DFT results

Within DFT (LDA), TaAlAg₄ (F-43m, cubic) is found to have a density of states within about 0.2 eV of the Fermi level of 1.129 states/eV per atom. Within vdW-DF-cx, CoGe (Pnma, orthorhombic) (-3% biaxial strain in the (010) plane, other dimensions held) is found to have a density of states within about 0.2 eV of the Fermi level of 0.765 states/eV per atom.